ZnPuCl6 (P-31m, #162) by HSE06 → calculated energy band gap 2.65 eV
BaRu2Si2 (I4/mmm) by r²SCAN → formation energy per atom -0.69 eV atom⁻¹
K3V5O14 (P31m) by GW (G₀W₀@r2SCAN) → calculated lowest direct bandgap 3.87 eV, quasi-particle pole strength at the valence band top 0.71, quasiparticle weight at the conduction band minimum 0.71
Sc8Ge3SeS4 (R-3m) by r²SCAN → reflectivity for light of wavelength 450 nm 37 %, reflectivity for light of wavelength 550 nm 42 %, reflectivity for light of wavelength 633 nm 40 %, reflectivity for light of wavelength 650 nm 40 %
SrMg2AuSi (I4mm) by r²SCAN → DOS at E_F with SOC 0.37 per eV per atom
Sc2PtS (Cmcm, #63) by r²SCAN → unscreened free-carrier plasma energy ħω_p 3.88 eV, smallest principal Drude plasma energy ħω_p 1.78 eV, ħω of the lowest plasmon 15.68 eV, solar absorptivity of the opaque material 51 %, visible light transmittance of a 10 nm film 41 %, width of the energy range where the principal components of Re ε differ in sign 0.00 eV
La2Ni2Al (Cmmm) by r²SCAN → unscreened free-carrier plasma energy ħω_p 3.86 eV, smallest principal Drude plasma energy ħω_p 2.79 eV, ħω of the lowest plasmon 12.07 eV, plasmonic FOM (−Re ε/Im ε) at 633 nm 0.14, solar absorptivity of the opaque material 39 %, visible light transmittance of a 10 nm film 22 %
Co5Ni (P-62m) by r²SCAN → DOS at E_F 0.84 per eV per atom
Mg4Pd5Bi (P4/mmm) by r²SCAN → reflectivity for light of wavelength 450 nm 55 %, reflectivity for light of wavelength 550 nm 62 %, reflectivity for light of wavelength 633 nm 68 %, reflectivity for light of wavelength 650 nm 69 %
Cs2PdNp3O12 (R-3m, #166) by r2SCAN+U → volume magnetization μ_0M 0.037 T
SrRhC2 (P41, #76) by r²SCAN → Sr 4d PDOS at E_F (states/eV/Sr atom) 0.13, Rh 4d PDOS at E_F (states/eV/Rh atom) 0.64, C 2p PDOS at E_F (states/eV/C atom) 0.20
Ti2TaPtN (P4/mmm, #123) by r²SCAN → unscreened plasma frequency 3.64 eV, Fermi-surface rms average of v_F 3.62 ×10⁵ m/s, bulk resistivity × electron mean free path 15.3 ×10⁻¹⁶ Ω m², lowest free-carrier plasma energy 3.54 eV, largest principal plasma frequency 3.85 eV, product of resistivity and electron mean free path along the most favourable axis 13.3 ×10⁻¹⁶ Ω m²